optB88-vdW//rev-vdW-DF2 run on CH3O adlayer on the Al-terminated Ni2Al3 (10-11) facet, slab area 1.21 × 10⁻¹⁴ cm² per cell (remark: not checked against measurements; the surface itself rearranges; at best metastable in rev-vdW-DF2; the program warned about an electronic state; may be far too high, as forms that rebuild the surface were set aside) finished: coverage-dependent average formation energy per adsorbate, θ = 12.4 nm⁻², relative to CH4, H2O and H2 in the gas phase = 0.02 eV
r2SCAN run on phosphorus substituted on a Si site at the CSL interface between C54-type TiSi2(001) and Ti-terminated TiN(111), solute on the Si sublattice 1.2 Å from the interface plane, one solute atom per 1.38 nm² of interface, 7:19 surface-cell coincidence, in-plane rotation of 4.2°, in-plane strains of -3.1% and -3.6% in TiN, a the shortest and c the longest lattice vector (remark: not checked against measurements; an idealized interface, with no sites tried inside the TiN; may not be fully relaxed; the host has moments that may be an artifact; the interface was relaxed in a higher electronic state) finished: E_seg vs. substitutional solute in bulk TiSi2 (E_seg < 0: segregation favored) = -0.05 eV
r2SCAN on HSE06 geometries run on 4H-SiC [P63mc], C on Si's site next to interstitial C, 4H polytype, charge -1, spin 1/2, on the quasi-cubic site of Si, about Cs symmetry, nucleus: C with 1 C at 1.51 Å and 3 Si at 1.83 to 1.94 Å, 1.51 Å from the atom with the most spin finished: Voronoi spin population of the atom = 0.019 electrons
DD-r2SCAN run on monoclinic gallium sesquioxide, (Mg(Ga) + V(Ga)) complex, Ga site of CN 4 (mean Ga–O 1.84 Å) plus Ga site of CN 6 (mean Ga–O 2.00 Å), net spin 1 μB at charge +1, 2 μB at charge 0, metastable at charges +1 and 0 (remark: the same atoms are lower as another defect; may be a broken-symmetry spin state; one charge is never the lowest (negative U); the pair isn't bound at some charges; such values missed their lab check) finished: vertical emission energy for radiative capture of an electron by the defect in charge state +1 = 2.32 eV, Franck-Condon photoionization energy for electron release from charge 0 = 4.93 eV
r2SCAN run on hexagonal boron nitride, (C(N) + Si(B)) complex, defect charge 0, lattice constants taken from experiment finished: mean Bader charge per atom for 2 B atoms lying 1.9 Å from the defect center = 2.13 e, mean Bader charge per atom for 2 N atoms lying 2.2 Å from the defect center = -2.27 e, mean Bader charge per atom for 2 N atoms lying 2.6 Å from the defect center = -2.22 e, mean Bader charge per atom for 2 B atoms lying 2.7 Å from the defect center = 2.22 e, mean Bader charge per atom for 2 N atoms lying 3.1 Å from the defect center = -2.22 e, mean Bader charge per atom for 2 B atoms lying 3.3 Å from the defect center = 2.23 e
PBEsol run on clean germanium (100) surface with p(2×2) dimer buckling, band of the Ge-Cl stretch of Cl bonded to Ge (2 modes per cell) at the reacting site after the step MoO2Cl* → MoO2* + Cl* (earlier: MoO2Cl2 dissociates at its bond to Cl), computational cell 1.3 nm² in area (remark: the product may have lower forms) finished: mean bond length ⟨r⟩ of the stretching bonds = 2.183 Å
HSE06 run on GaN (gallium mononitride), (Ca(Ga) + Mn(Ga)) complex, defect charge +1, total spin 1, approximate point group Cs finished: net unpaired spin on all calcium atoms combined = 0.00 electrons, net unpaired spin on all gallium atoms combined = 0.09 electrons, net unpaired spin on all manganese atoms combined = 2.15 electrons, net unpaired spin on all nitrogen atoms combined = -0.25 electrons
HSE06 on r2SCAN geometries run on amorphous oxide of Ga and Zn in the atomic ratio 1:5, Ga atom (bonded to 4 O at 1.80 to 1.90 Å), pristine structure from quench run 6 (remark: such values missed their lab check; a learned potential made the glass) finished: ⁷¹Ga quadrupolar coupling constant C_Q = 19.2 MHz